Calculated properties

LAK gives Zn4Li4As3P in P-43m (remark: doubtful: it includes the strain energy of another functional's geometry) an excess enthalpy over a mechanical mixture of F-43m LiZnP and F-43m LiZnAs of 2.308 meV per atom.